We ran r²SCAN on HSE06 geometries on Au at the Mg position in cubic magnesium oxide in #225 (charge +1, spin 1, about Oh symmetry, nucleus: Mg with 6 O at 2.06 to 2.10 Å, 4.26 Å from the atom with the most spin, mean of 6 alike) (remark: the isotropic part lacks core polarization) and found that its A_iso(²⁵Mg) is -1.60 MHz and its b(²⁵Mg) = (A∥ − a)/2 is -0.31 MHz.

We ran r²SCAN on HSE06 geometries on Al at the Ti position complexed with Mg at the Ti position in rutile titanium dioxide (charge 0, spin 1/2, about C1 symmetry, nucleus: Mg with 6 O at 1.99 to 2.29 Å, part of the defect, 2.98 Å from the atom with the most spin) (remark: a lower, rearranged state exists; the isotropic part lacks core polarization) and found that its A_iso(²⁵Mg) is 0.16 MHz and its b(²⁵Mg) = (A∥ − a)/2 is -0.41 MHz.

We ran r²SCAN on HSE06 geometries on F at the C position complexed with Mg at the Si position in 4H-silicon carbide (4H polytype, charge 0, spin 1/2, on the hexagonal site of C and the quasi-cubic site of Si, about C1 symmetry, nucleus: Mg with 1 F at 2.06 Å and 3 C at 2.06 to 2.07 Å, part of the defect, 3.26 Å from the atom with the most spin) (remark: this charge is never the stable one; the isotropic part lacks core polarization) and found that its A_iso(²⁵Mg) is -0.82 MHz and its b(²⁵Mg) = (A∥ − a)/2 is -0.56 MHz.

We ran DD-PBE0 on HSE06 geometries on Mg at the Hf position complexed with Si at the Hf position in orthorhombic hafnium oxide in #29 (charge -3, spin 1/2, about C1 symmetry, nucleus: Mg with 6 O at 2.11 to 2.27 Å, part of the defect, 3.19 Å from the atom with the most spin) (remark: the electron may be partly the host's own; the isotropic part lacks core polarization) and found that its A_iso(²⁵Mg) is -1.51 MHz and its b(²⁵Mg) = (A∥ − a)/2 is -0.16 MHz.

When Mg at the Si position complexed with Mg at the Si position in α-quartz silica in #154 (charge -1, spin 1/2, about C1 symmetry, nucleus: Mg with 4 O at 1.83 to 2.25 Å, part of the defect, 2.25 Å from the atom with the most spin) is calculated with HSE06 hybrid DFT (remark: the isotropic part lacks core polarization), the A_iso(²⁵Mg) is 1.57 MHz and the b(²⁵Mg) = (A∥ − a)/2 is -0.27 MHz.

We ran DD-PBE0 on HSE06 geometries on Mg on Zr's site next to a vacancy of O in monoclinic ZrO2 in P21/c (charge +1, spin 1/2, on the O site with 3 Zr at a mean 2.09 Å, about C1 symmetry, nucleus: Mg with 6 O at 2.06 to 2.19 Å, part of the defect, 2.19 Å from the atom with the most spin) (remark: this charge is never the stable one; the isotropic part lacks core polarization) and found that its A_iso(²⁵Mg) is 2.42 MHz and its b(²⁵Mg) = (A∥ − a)/2 is -0.33 MHz.

We ran HSE06 hybrid DFT on a Mg substitutional complexed with an O substitutional in diamond (carbon) (charge +2, spin 1, about C3v symmetry, nucleus: Mg with 1 O at 1.77 Å and 11 C at 1.87 to 2.57 Å, part of the defect, 1.87 Å from the atom with the most spin) (remark: the isotropic part lacks core polarization) and found that its A_iso(²⁵Mg) is 16.9 MHz and its b(²⁵Mg) = (A∥ − a)/2 is 3.49 MHz.

We ran PBEsol on HSE06 geometries on Mg at the Al position complexed with a N-site vacancy in wurtzite aluminum nitride in #186 (charge -1, spin 1/2, about Cs symmetry, nucleus: Mg with 3 N at 2.03 to 2.07 Å, part of the defect, 3.0 Å from the atom with the most spin) (remark: the isotropic part lacks core polarization) and found that its A_iso(²⁵Mg) is -0.65 MHz and its b(²⁵Mg) = (A∥ − a)/2 is -0.61 MHz.

We ran r²SCAN on HSE06 geometries on Mg at the Al position complexed with N at the O position in alpha-alumina (charge +1, spin 1/2, about C1 symmetry, nucleus: Mg with 5 O at 1.85 to 2.22 Å and 1 N at 2.15 Å, part of the defect, 2.15 Å from the atom with the most spin) (remark: the isotropic part lacks core polarization) and found that its A_iso(²⁵Mg) is 2.31 MHz and its b(²⁵Mg) = (A∥ − a)/2 is -0.44 MHz.

We ran r²SCAN on HSE06 geometries on Mg at the Ti position complexed with an interstitial H atom in tetragonal strontium titanate (charge 0, spin 1/2, about C1 symmetry, nucleus: Mg with 6 O at 1.96 to 2.09 Å and 1 H at 2.00 Å, part of the defect, 2.05 Å from the atom with the most spin) (remark: this charge is never the stable one; some of the distortion may be the host's own; the isotropic part lacks core polarization) and found that its A_iso(²⁵Mg) is 1.82 MHz and its b(²⁵Mg) = (A∥ − a)/2 is -0.18 MHz.

When Cd at the Ga position complexed with Mg at the Ga position in 3C-gallium phosphide (charge -1, spin 1/2, about Cs symmetry, nucleus: Mg with 4 P at 2.45 to 2.49 Å, part of the defect, 2.49 Å from the atom with the most spin) is calculated with HSE06 hybrid DFT (remark: the isotropic part lacks core polarization), the A_iso(²⁵Mg) is 2.61 MHz and the b(²⁵Mg) = (A∥ − a)/2 is -0.95 MHz.